Computed values

Crystal; Case; Functional; Remark; Reaction energy for separately adsorbed reactants and products [eV]
W(c-CCHCHCHCH)* → W* + c-CCHCHCHCH* on W(110); -; optB88-vdW//rev-vdW-DF2; this method puts whole depositions too far uphill; 0.05
reaction Ir(MeCp)(chd)* → Ir(MeCp)* + chd* on Ir(111); chd: 1,3-cyclohexadiene; optB88-vdW//rev-vdW-DF2; this method puts whole depositions too far uphill; -3.00